DFT results

At the r²SCAN level, VSb2 (#140) (remark: metallic, and in good metals electrons carry most of the heat) shows a bulk over shear modulus of 2.03, a longitudinal sound speed of 3.95 km/s, a transverse sound speed of 2.16 km/s, a mean sound speed of 2.40 km/s, a Debye temperature of 258 K and a minimum lattice thermal conductivity of 0.60 W/(m K). At the r2SCAN+rVV10 level, HgSO4·3H2O (#9) shows a distance to the next valence band of 0.05 eV. At the r²SCAN level, LuCu2O4 (#15) shows an elastic constant (C46) of -6.7 GPa. At the r²SCAN level, Sr3ZnSn2 (#62) shows a states at the Fermi level per eV per atom of its element (Sr 4d) of 0.41, a states at the Fermi level per eV per atom of its element (Zn 3d) of 0.005, a states at the Fermi level per eV per atom of its element (Sn 5s) of 0.008 and a states at the Fermi level per eV per atom of its element (Sn 5p) of 0.28. According to r2SCAN+rVV10, La6As2Te3S (C2/m) has an elastic constant (C44) of 70.7 GPa, an elastic constant (C55) of 31.3 GPa, an elastic constant (C66) of 25.0 GPa, an elastic constant (C15) of 21.2 GPa, an elastic constant (C25) of -12.4 GPa and an elastic constant (C35) of -10.0 GPa. At the r2SCAN shifted to the HSE06 gap level, CuInF6 (#148) shows a refractive index at 589 nm (across c) of 1.69 and a refractive index at 589 nm (along c) of 1.71. According to r²SCAN, LaMn2Al2C (#123) has an interband ε2 (0.5 eV) of 66, an interband ε2 (0.75 eV) of 29, an interband ε2 (1 eV) of 32, an interband ε2 (1.25 eV) of 26, an interband ε2 (1.5 eV) of 25 and an interband ε2 (2 eV) of 17. At the r2SCAN+rVV10 level, CsRb2VSe4 (I-42m) shows a field gradient Vzz (Cs) of -13.0 ×10²¹ V/m², a field gradient's asymmetry (Cs) of 0.00, a quadrupole coupling size (Cs) of 1.08 MHz, a highest NQR line (Cs) of 0.230 MHz, a field gradient Vzz (Rb) of -7.39 ×10²¹ V/m² and a field gradient's asymmetry (Rb) of 0.18. At the r2SCAN+rVV10 level, C14H12N2O10Pd (#2) shows a volume of 9.7 Å³/atom. According to r2SCAN+rVV10, C14H18N12NiO8 (#2) has a mean electron mass of 8.60 m_e. At the r²SCAN level, Ir6Sn5B2 (#189) shows a bulk modulus of 193 GPa. According to r²SCAN, Ca3Hf2ZrN6 (#12) has an electron density of states mass of 0.84 m_e, an effective density of conduction states at 300 K of 1.9e+19 per cm³, a distance to the next conduction band of 1.26 eV, a hole mass of 0.51 m_e, a hole density of states mass of 0.87 m_e and an effective density of valence states at 300 K of 2e+19 per cm³.